Simulation summary

SrMn2Te3 (P-3m1) was studied in LDA (VWN) (remark: not the ground state), where its density of states within about 0.2 eV of the Fermi level equals 0.290 states/eV per atom, its spin polarisation near the Fermi level equals 19.42 % and its largest spin moment on one atom equals 4.399 μB. Within HSE06, Ca3V2O6 (R-3c, No. 167) is found to have a net magnetic moment of 0.36 μB/atom. C3H8ClNO4 (P2_1/c, No. 14) (pressurized to 1 GPa) was studied in r2SCAN+D3(BJ)-ATM, where its calculated band gap equals 7.06 eV. Hf6ZrTiAs2 (P4/mmm) was studied in r2SCAN, where its calculated band gap equals 0.00 eV.